Task: estimate the rev-vdW-DF2 result for the band of the bend of SiH bonded to three O (mixed with the motion of the slab's own bonds; 16 modes per cell) on α-cristobalite SiO2(101) with 4.9 Si-H per nm² (1.6 nm² surface cell) (remark: not checked against measurements).
Answer: absolute IR intensity A per cell (E-field perpendicular to the surface) 52 km/mol

Task: estimate the r2SCAN+rVV10 result for the band of the rock of SiH2 bonded to C and Si (mixed with the motion of the slab's own bonds; one mode per cell) at the reacting site after the step SiH3CH3(g) → SiH2CH3* + H* (at an adatom and the nearest rest atom (bare Si and bare Si)) on clean Si(111)-2×2 with adatoms (1.5 nm² surface cell) (remark: not checked against measurements; this method's intensities are noisy on Si and Ge, and weak ones by twofold or more; the product may have lower forms).
Answer: absolute IR intensity A per cell (E-field perpendicular to the surface) 0.0 km/mol